Calculated properties

## Al0.75Sc0.25N (wurtzite), Zr content 6.25% of cation sites, compensating cation vacancies 2.08% of cation sites, (0001) film, +1% biaxial strain, Al32Sc12Zr3N48 SQS cell, homogeneous polarization switching via the h-BN-like structure
r2SCAN results
remark: not checked against measurements
polarisation switching barrier: 159.7 meV per formula unit
end-point energy difference of the switching path (final minus initial) at fixed dopant arrangement: 8.8 meV per formula unit
half of the polarisation reversal 2P_s along the c-axis: 95.7 μC cm⁻²

## polar orthorhombic (Pca21) Hf0.5Zr0.5O2 with Mg on 6.25% of the cation sites and Nb on 12.5% of the cation sites, stress-free, one Hf13Zr13Nb4Mg2O64 SQS, homogeneous ferroelectric reversal along the tetragonal-mediated path
PBEsol results
remark: not checked against measurements; the tetragonal structure is distorted
polarisation switching barrier: 48.8 meV per formula unit
end-point energy difference of the switching path (final minus initial) at fixed dopant arrangement: -8.4 meV per formula unit
half of the polarisation reversal 2P_s along the c-axis: 53.5 μC cm⁻²

## wurtzite BeO with Zn on 8.33% of the cation sites, stress-free, one quasi-random Be44Zn4O48 cell, uniform polarization reversal through the layered hexagonal structure
HSE06 on r²SCAN+rVV10 geometries results
remark: not checked against measurements
polarisation switching barrier: 244.8 meV per formula unit

## Nd-substituted polar orthorhombic HfO2 with Nd on 6.25% of cation sites and 1.56% of the O sites vacant to compensate it, ε = -2% (biaxial), (111) film, Hf30Nd2O63 SQS supercell, uniform P reversal, oxygen moving across the cation planes via a Pbcm structure
LDA results
remark: not checked against measurements
polarisation switching barrier: 140.0 meV per formula unit
end-point energy difference of the switching path (final minus initial) at fixed dopant arrangement: 9.3 meV per formula unit
half of the polarisation reversal 2P_s along the c-axis: 65.6 μC cm⁻²

## polar orthorhombic (Pca21) HfO2 with Sc on 12.5% of the cation sites and W on 6.25% of the cation sites, stress-free, one quasi-random Hf26Sc4W2O64 cell, uniform polarization reversal through the tetragonal structure
r²SCAN+rVV10 results
remark: not checked against measurements; the tetragonal structure is distorted
polarisation switching barrier: 51.9 meV per formula unit
end-point energy difference of the switching path (final minus initial) at fixed dopant arrangement: 0.4 meV per formula unit
half of the polarisation reversal 2P_s along the c-axis: 51.5 μC cm⁻²

## wurtzite GaN with Zn on 8.33% of the cation sites and Si on 8.33% of the cation sites, (0001) film at +2% biaxial strain, one quasi-random Ga40Zn4Si4N48 cell, uniform polarization reversal through the layered hexagonal structure
PBEsol results
remark: not checked against measurements
polarisation switching barrier: 433.1 meV per formula unit
end-point energy difference of the switching path (final minus initial) at fixed dopant arrangement: 0.6 meV per formula unit
half of the polarisation reversal 2P_s along the c-axis: 127.9 μC cm⁻²

## polar orthorhombic (Pca21) Hf0.5Zr0.5O2 with Mg on 6.25% of the cation sites and Ta on 12.5% of the cation sites, zero external stress, single Hf13Zr13Ta4Mg2O64 SQS cell, lowest-lying free (unconstrained) switching path found, 32-f.u. cell
r2SCAN results
remark: not checked against measurements
polarisation switching barrier: 40.4 meV per formula unit

## In and Gd co-doped wurtzite AlN (12.5% and 12.5% of cation sites, respectively), zero stress, one Al36In6Gd6N48 SQS supercell, coherent switching path through the planar layered-hexagonal structure
r2SCAN results
remark: not checked against measurements
polarisation switching barrier: 281.9 meV per formula unit
end-point energy difference of the switching path (final minus initial) at fixed dopant arrangement: 1.9 meV per formula unit
half of the polarisation reversal 2P_s along the c-axis: 121.2 μC cm⁻²

## polar orthorhombic (Pca21) HfO2 with Sc on 6.25% of the cation sites and Mo on 3.12% of the cation sites, stress-free, one quasi-random Hf29Sc2MoO64 cell, uniform polarization reversal with oxygen crossing the cation planes, through Pbcm
r²SCAN+rVV10 results
remark: not checked against measurements
polarisation switching barrier: 161.4 meV per formula unit
end-point energy difference of the switching path (final minus initial) at fixed dopant arrangement: 1.9 meV per formula unit
half of the polarisation reversal 2P_s along the c-axis: 68.4 μC cm⁻²

## titanium-doped Hf0.75Zr0.25O2 in the polar Pca2_1 phase, Ti on 3.12% of cation sites, fully relaxed at zero stress, one Hf23Zr8TiO64 special quasirandom structure, uniform switching path that exchanges the polar and spacer layers
HSE06 on r²SCAN+rVV10 geometries results
remark: not checked against measurements; may be too low, as this method's own top may lie elsewhere; another path to the same state is lower
polarisation switching barrier: 38.2 meV per formula unit

## Ca and Hf co-doped wurtzite GaN (16.7% and 16.7% of cation sites, respectively), (0001)-oriented film at -2% biaxial strain, single Ga32Ca8Hf8N48 special quasirandom structure, lowest unconstrained polarization-switching path found for 48 formula units
HSE06 on r²SCAN+rVV10 geometries results
remark: not checked against measurements
polarisation switching barrier: 68.1 meV per formula unit

## Sr-substituted polar orthorhombic HfO2 with Sr on 6.25% of cation sites and 3.12% of the O sites vacant to compensate it, ε = +2% (biaxial), (111) film, Hf30Sr2O62 SQS supercell, uniform P reversal, oxygen moving across the cation planes via a Pbcm structure
PBEsol results
remark: not checked against measurements; the polar phase is strongly distorted
polarisation switching barrier: 153.7 meV per formula unit
end-point energy difference of the switching path (final minus initial) at fixed dopant arrangement: 4.6 meV per formula unit
half of the polarisation reversal 2P_s along the c-axis: 72.1 μC cm⁻²

## tin-doped Hf0.5Zr0.5O2 in the polar Pca2_1 phase, Sn on 6.25% of cation sites, (001) film, 0% biaxial strain, Hf15Zr15Sn2O64 SQS cell, homogeneous polarization switching via the tetragonal phase
LDA results
remark: not checked against measurements
polarisation switching barrier: 57.8 meV per formula unit
end-point energy difference of the switching path (final minus initial) at fixed dopant arrangement: 1.1 meV per formula unit
half of the polarisation reversal 2P_s along the c-axis: 55.4 μC cm⁻²

## germanium-doped Hf0.75Zr0.25O2 in the polar Pca2_1 phase, Ge on 6.25% of cation sites, fully relaxed at zero stress, one Hf23Zr7Ge2O64 special quasirandom structure, uniform switching path that exchanges the polar and spacer layers
LDA results
remark: not checked against measurements; another path to the same state is lower
polarisation switching barrier: 85.8 meV per formula unit

## Ga and Gd co-doped wurtzite AlN (4.17% and 4.17% of cation sites, respectively), zero external stress, single Al44Ga2Gd2N48 SQS cell, lowest-lying free (unconstrained) switching path found, 48-f.u. cell
LDA results
remark: not checked against measurements
polarisation switching barrier: 88.4 meV per formula unit

## polar orthorhombic (Pca21) HfO2 with Y on 12.5% of the cation sites and compensating vacancies on 3.12% of the O sites, (111) film at +2% biaxial strain, one quasi-random Hf28Y4O62 cell, lowest unconstrained path found for polarization reversal in 32 formula units
LDA results
remark: not checked against measurements
polarisation switching barrier: 29.0 meV per formula unit